{"formula": "Si(100)-(2×1) with one Cl on each dimer atom and adsorbed GeCl₄", "case": "coverage 0.85 per nm², intact", "xc": "r2SCAN+rVV10", "remark": "not checked against measurements", "adsorption energy (negative if bound) [eV]": -0.30}
{"formula": "isolated Ni atom on defective free-standing ML 1H-TaS₂ (one V_S, upper S sublayer)", "xc": "r2SCAN+rVV10 on rev-vdW-DF2 geometries", "remark": "this method missed its lab check; noisy, as this method makes the sheet falsely magnetic", "binding energy (at its deepest site, against the free atom, positive if bound) [eV]": 4.36, "energy relative to the free atom (at the transition state for passing through) [eV]": -2.12, "energy relative to an adatom on the pristine sheet (at its deepest site) [eV]": -0.36, "energy relative to an adatom on the pristine sheet (at the transition state for passing through) [eV]": 1.87}
{"formula": "amorphous In-Ga-Zn oxide (In:Ga:Zn = 2:1:3)", "case": "Zn atom (neighbours O at 1.91, 1.98, 2.02 and 2.09 Å; H at 1.83 Å; nearest metal Zn at 2.87 Å; 1.83 Å from the defect) at interstitial H (charge 0; as H on metal; nearest metals Zn at 1.8 Å, Zn at 1.9 Å, Zn at 2.6 Å, Ga at 2.6 Å and Zn at 3.0 Å)", "xc": "HSE06 on r2SCAN geometries", "remark": "a learned potential made the glass; the structure isn't a minimum in HSE06; the isotropic part lacks core polarization; this form is never the stable one in HSE06", "isotropic ⁶⁷Zn hyperfine coupling [MHz]": -22.2, "principal ⁶⁷Zn hyperfine value (smallest in size) [MHz]": -8.7, "principal ⁶⁷Zn hyperfine value (middle in size) [MHz]": -26.2, "principal ⁶⁷Zn hyperfine value (largest in size) [MHz]": -31.8}
{"formula": "beta-Ga2O3", "sg": "C2/m", "case": "Si on Ga's site next to interstitial H, charge 0, at a 4-fold site of Ga, C1 symmetry, atom: the defect's H, with 1 Si and 1 Ga as neighbours", "xc": "r²SCAN", "single-atom (Einstein) wavenumber (stiffest axis, with all other atoms held) [cm-1]": 1901, "single-atom (Einstein) wavenumber (middle axis, with all other atoms held) [cm-1]": 1611, "single-atom (Einstein) wavenumber (softest axis, with all other atoms held) [cm-1]": 1168}
{"formula": "cyclo[CH(O)CH₂CH₂CHCHCH₂CH₂CH]* + * → cyclo[CCH₂CH₂CH(O)CHCH₂CH₂CH]* + H* over Rh(211)", "xc": "harmonic transition-state theory on rev-vdW-DF2", "remark": "this method missed its lab check on barriers", "log10 of the forward rate constant in s⁻¹ (200 °C)": 9.5, "log10 of the forward rate constant in s⁻¹ (300 °C)": 10.1, "log10 of the forward rate constant in s⁻¹ (400 °C)": 10.5, "log10 of the backward rate constant in s⁻¹ (300 °C, per site at unit coverages)": 7.1}
{"formula": "(0001) surface of β-Si₃N₄ bearing 6.0 NH₂ and 6.0 NH per square nanometer", "case": "band of the N-H stretch of weakly hydrogen-bonded NH bonded to two Si (2 modes per cell) at the reacting site before the step N-H* + MoCl5 → N-MoCl4* + HCl, 1.5 nm² cell", "xc": "r2SCAN+rVV10", "remark": "not checked against measurements", "infrared intensity (per cell, field normal to the surface) [km/mol]": 22}
{"formula": "amorphous multicomponent oxide with In, Ga and Zn cations in a mole ratio of 2:1:2", "case": "O atom (bonded to 2 In and 2 Zn; 3.45 Å from the defect) at interstitial H (charge +1; as a hydroxyl; nearest metals In at 2.6 Å, Zn at 2.7 Å, In at 2.7 Å, In at 2.7 Å and In at 2.8 Å)", "xc": "r²SCAN", "remark": "not checked against measurements; a learned potential made the glass; without the cell's charged background, about 0.2 eV higher per unit of positive charge; with the core hole its sign may differ", "initial-state O 1s binding-energy shift (relative to its element's mean in the defect-free film) [eV]": 0.51, "initial-state O 1s binding-energy shift (relative to the same atom without the defect) [eV]": 0.23}
{"formula": "gaseous MnI(CO)3", "case": "name: tricarbonyliodomanganese", "xc": "r2SCAN-D4//ωB97X-D3(BJ)", "remark": "not checked against measurements; a ground state's spin is unsure; probably a little low, as the bonds to iodine come out too short", "vertical electron affinity [eV]": 2.03}
{"formula": "scandium and tantalum co-doped ZrO₂, monoclinic P21/c polymorph, 12.5% and 12.5% of cation sites respectively", "case": "stress-free, one quasi-random Zr24Sc4Ta4O64 cell", "xc": "HSE06", "remark": "not checked against measurements", "computed band gap (counting any defect levels) [eV]": 4.98}
{"formula": "β-MoSi₂", "sg": "P6₂22", "case": "Br on the Si site (Br_Si)", "xc": "r²SCAN", "remark": "this charge state isn't settled; may be far off, from a poor partition", "Bader charge of the Br atom (defect charge +1) [e]": -0.53, "Bader charge of the Br atom (defect charge -1) [e]": -0.58, "Bader charge of the Br atom (defect charge -3) [e]": -0.61}
{"formula": "NH₃ on clean Ta(110)", "case": "coverage 0.81 per nm², intact", "xc": "RPBE", "shortest bond from adsorbate N to surface Ta [Å]": 2.35}
{"formula": "second intermediate in the aqueous cleavage of the Ga-O bond of [Ga(OH)3-OSi(OH)3]⁻ (a cluster model of a silicate of Ga) by H3PO4", "case": "3 further explicit waters, etchant at 1 mol/L, a path on which the metal first binds the new group; at this point: with the bond whole and a new group other than water on the metal", "xc": "ωB97M-V/SMD//B3LYP-D4", "Ga-O Wiberg bond order (bond to the leaving group)": 0.30, "intrinsic atomic orbital charge on the central Ga [e]": 1.32, "intrinsic atomic orbital charge on the leaving O [e]": -0.85}
{"formula": "clean gold (111) surface", "case": "reaction MoO2Cl2 → MoO2Cl* + Cl* (dissociative adsorption), 1.16 nm² cell", "xc": "RPBE//r2SCAN+rVV10", "remark": "r2SCAN+rVV10 missed its lab check on barriers; a higher saddle may lie on the way; the saddle covers only a later part of the step", "activation barrier (from the adsorbed state) [eV]": 0.85, "transition-state energy (relative to the separated reactants) [eV]": 1.29, "reverse barrier [eV]": 0.07, "overall barrier (largest rise from any state to a later one) [eV]": 1.29}
{"formula": "zinc blende Al₀.₆₇Sc₀.₃₃N with O on 6.25% of the anion sites and compensating vacancies on 2.08% of the cation sites", "case": "stress-free, one quasi-random Al31Sc16N45O3 cell", "xc": "HSE06 on r2SCAN+rVV10 geometries", "remark": "not checked against measurements", "energy relative to the wurtzite phase [meV per formula unit]": 122.8}
{"formula": "tetragonal BaTiO3", "sg": "P4mm", "case": "interstitial Cr", "xc": "HSE06", "remark": "the perfect host is probably unstable at 0 K; a lower state may be missing; this method missed its lab check on levels", "zero phonon line (electron capture at charge +3) [eV]": 1.86, "relaxation energy (electron capture at charge +3) [eV]": 1.02, "mean phonon energy (electron capture at charge +3) [meV]": 81, "lower bound on the Huang Rhys factor (electron capture at charge +3)": 12.6, "classical barrier to nonradiative capture (electron capture at charge +3) [eV]": 0.17, "emission peak if radiative (electron capture at charge +3) [eV]": 0.84}
{"formula": "the reaction SiCH3* → CH3* + Si* on Al-terminated θ-CuAl2(001)", "xc": "harmonic transition-state theory on optB88-vdW//rev-vdW-DF2", "remark": "the same calculation in rev-vdW-DF2 missed its lab check on barriers", "log10 of the forward rate constant in s⁻¹ (200 °C)": 3.5, "log10 of the forward rate constant in s⁻¹ (300 °C)": 5.1, "log10 of the forward rate constant in s⁻¹ (400 °C)": 6.2, "log10 of the backward rate constant in s⁻¹ (300 °C, per site at unit coverages)": 3.2}
{"formula": "gas-phase dissociative ionization e⁻ + CuCp(NMe3) → CuCp + NMe3⁺ + 2 e⁻", "xc": "r2SCAN-D4//ωB97X-D3(BJ)", "remark": "not checked against measurements", "thermochemical threshold energy at 0 K [eV]": 9.26}
{"formula": "gaseous Al(SiMe3)Cl2", "case": "name: dichloro(trimethylsilyl)aluminium", "xc": "B2GP-PLYP-D3(BJ)//ωB97X-D3(BJ)", "remark": "not checked against measurements", "vertical ionization energy [eV]": 9.33, "adiabatic ionization energy [eV]": 8.52, "vertical electron affinity [eV]": 0.07, "adiabatic electron affinity [eV]": 0.94, "anion vertical detachment energy [eV]": 1.89}
{"formula": "bare (1̄11) surface of monoclinic ZrO₂", "case": "C atom (in C3H10NSi; bonded to 3 H and Si; one of 3 alike) of reacted SiMe3(NHSiMe3) (split into C3H9Si (on O) and C3H10NSi (on Zr)), coverage 0.75 per nm²", "xc": "r2SCAN ΔSCF on r2SCAN+rVV10 geometries", "remark": "not checked against measurements; other products may be lower", "core-level C 1s binding-energy shift (relative to C bonded to 3 H and Si in gaseous SiMe3(NHSiMe3)) [eV]": -0.39, "initial-state part of the C 1s shift (relative to C bonded to 3 H and Si in gaseous SiMe3(NHSiMe3)) [eV]": 0.58, "final-state (screening) part of the C 1s shift (relative to C bonded to 3 H and Si in gaseous SiMe3(NHSiMe3)) [eV]": -0.97}
{"formula": "Ga1 In1 O4 Zn1", "sg": "R3m", "case": "Be on the Ga site (Be_Ga), ordered model, charge -1, no free-carrier scattering, 1e20 defects/cm³, averaged over directions", "xc": "PBEsol (partly with r2SCAN force constants) + T-matrix and Boltzmann transport", "remark": "the same calculation in r2SCAN missed its lab check on dopants that give free carriers; the defect's scattering is probably a little low; the real, disordered material conducts heat much less well", "lattice thermal conductivity at 300 K (free paths limited by boundaries to 20 nm) [W/(m K)]": 4.68, "lattice thermal conductivity at 300 K (free paths limited by boundaries to 100 nm) [W/(m K)]": 8.01, "lattice thermal conductivity at 300 K (free paths limited by boundaries to 1000 nm) [W/(m K)]": 13.7}
{"formula": "bare monoclinic HfO2(-111)", "case": "F atom (bonded to 3 Hf of the surface) of reacted F2 (split into 2 × F (on Hf)), coverage 0.76 per nm²", "xc": "r2SCAN ΔSCF on r2SCAN+rVV10 geometries", "remark": "its lab check passed, but had no case like this; other products may be lower", "core-level F 1s binding energy (from the vacuum level of the adsorbate-free surface, calibrated to one measured line) [eV]": 689.30}
{"formula": "amorphous Al2O3", "case": "reaction Al-O + H2O → Al-OH + H-O of one molecule with one Al-O bond, at one 1.83 Å bond picked for a low transition state and for a low product, with the attacked Al bonded to 5 O, and the leaving O to 3 Al at angles of 118° and 148° to the bond", "xc": "r2SCAN+rVV10", "remark": "barely checked against measurements; a learned potential made the glass; other bonds change too; probably about 0.2 eV too low, to judge by coupled cluster on molecules; the search is unsure in glasses with a metal; includes a lasting rearrangement of the glass", "transition-state energy (relative to the free gas and the empty glass) [eV]": -0.94}
{"formula": "amorphous SiO₂ with 4.1 OH/nm²", "case": "reaction O-[C3H9Si]* + Zr(NMe2)4 → O-Zr(NMe2)3* + [C3H9Si]NMe2 (Zr(NMe2)4 = tetrakis(dimethylamido)zirconium) at a full inhibitor layer of (dimethylamino)trimethylsilane (bound by SiMe3(NMe2) + H* → SiC3H9* + C2H7N; 2.8 per nm²), 1.45 nm² cell, gas at 10 Pa", "xc": "transition-state theory on rev-vdW-DF2//r2SCAN+rVV10", "remark": "not checked against measurements; one patch of a glass that a learned potential made; the slab has a lower form; with estimated vibrations", "log10 of the rate constant of the reaction from the adsorbed state in s⁻¹ (250 °C)": -13.4}
{"formula": "two-atom system of uncharged Br and In in free space", "case": "lowest electronic state found, classical scattering by the repulsive part of the potential, by centre-of-mass energy", "xc": "scalar-relativistic CCSD(T)", "remark": "not checked against measurements", "momentum-transfer cross section (at 100 eV) [Å²]": 4.84, "momentum-transfer cross section (at 300 eV) [Å²]": 3.08, "momentum-transfer cross section (at 1000 eV) [Å²]": 1.73, "momentum-transfer cross section (at 3000 eV) [Å²]": 0.902}